With r2SCAN+rVV10, we obtain for Pr3GaO6 (Cmc21) (remark: 4f moments left out) a magnetic moment of 0.0 μB/atom.

With r2SCAN+rVV10, we obtain for chalcopyrite GaInSb2 a magnetic moment of 0.0 μB/atom.

With DFT-r2SCAN, we obtain for ErNiAl2 (Cmcm) (remark: 4f moments left out) a magnetic moment of 0.0 μB/atom.

With r2SCAN+rVV10, we obtain for ZnRhGd (Pnma, #62) (remark: the magnetic order is undecided) a magnetic moment of 0.0 μB/atom.

Calculations on LaSrO (C2/m, #12) with r2SCAN+rVV10 (remark: the magnetic order is undecided) yield a magnetic moment of 0.0 μB/atom.

Calculations on Ni3Nb (Pmmn, #59) with r2SCAN+rVV10 yield a magnetic moment of 0.0 μB/atom.

With DFT-r2SCAN, we obtain for Zn2PdTi3 (P4mm, #99) (remark: the magnetic order is undecided) a magnetic moment of 0.0 μB/atom.

With DFT-r2SCAN, we obtain for Ga3Co2Ti3 (P4/mmm, #123) a magnetic moment of 0.0 μB/atom.

With r2SCAN+rVV10, we obtain for InCl3 (indium(III) chloride) (P63/mmc, #194) a magnetic moment of 0.0 μB/atom.

Calculations on V2In (I4/mmm) with DFT-r2SCAN yield a magnetic moment of 0.0 μB/atom.

With DFT-r2SCAN, we obtain for Al3Pt2La (P6/mmm, #191) a magnetic moment of 0.0 μB/atom.

Calculations on Tm2SrS4 (Pnma, #62) with DFT-r2SCAN (remark: 4f moments left out) yield a magnetic moment of 0.0 μB/atom.